With DFT-PBEsol, we obtain for Hg3AgAu3Mg2 (space group Cm) (remark: doubtful: the cell and its end members may not have kept one structure) an energy of mixing ΔE_mix (reference states: Mg2Au3Ag4 and Mg2Au3Hg4, both in space group C2/m) of -11.65 meV/atom.